Calculated properties

CaPbZrTiO6 in Aem2; PBEsol; E − E(Pm ordering) 0.442 meV atom⁻¹
MoSeTe in #12; rev-vdW-DF2; E − E(Pm ordering) 6.524 meV atom⁻¹
ordered Hf0.25Ti0.75Si in #11, P21/m ordering, 30% unlike pairs; MS2 (remark: doubtful: it includes the strain energy of another functional's geometry); E − E(Pm ordering) 2.680 meV atom⁻¹
Zr2NbCN2 in #8, Cm ordering, 56% unlike pairs; LDA (remark: doubtful: it includes the strain energy of another functional's geometry); E − E(Pm ordering) -5.899 meV atom⁻¹
MgZnO2 in Cm, Cm order; SevenNet-0 (machine-learned potential); E − E(Pm ordering) -0.659 meV atom⁻¹
Ge4SSe3 in Cm; PET-MAD-S 1.6 (machine-learned potential) (remark: doubtful: it includes the strain energy of another functional's geometry); E − E(Pm ordering) -0.672 meV atom⁻¹
ordered Ga0.25Al0.75N in #8, Cm ordering, 42% unlike pairs; SevenNet-0 (machine-learned potential); E − E(Pm ordering) 0.967 meV atom⁻¹
ordered SnS0.25Se0.75 in #8; MACE-MPA-0 (machine-learned potential) (remark: doubtful: it includes the strain energy of another functional's geometry); E − E(Pm ordering) -1.585 meV atom⁻¹
GaAlN2 in P2/m; PET-OMAD-S (machine-learned potential); E − E(Pm ordering) 1.762 meV atom⁻¹
Bi3SbTe6 in #12; PBE+D3(BJ); E − E(Pm ordering) -0.476 meV atom⁻¹
Pb8S3Se5 in Pmm2; LDA (remark: doubtful: it includes the strain energy of another functional's geometry); E − E(Pm ordering) -1.527 meV atom⁻¹
ordered Mg0.25Cd0.75Te in #9; LDA (remark: doubtful: it includes the strain energy of another functional's geometry); E − E(Pm ordering) -0.146 meV atom⁻¹